Simulation summary

1. Ba2La4Sb3O2 (I4/mmm), neutral O-site vacancy, supercell of 33 atoms: r2SCAN+D3(BJ) average DOS within approximately ±0.4 eV of the Fermi level 0.491 states/eV per atom
2. Sr2Pt5Ag5 (Pmmm): HSE average DOS within approximately ±0.4 eV of the Fermi level 0.270 states/eV per atom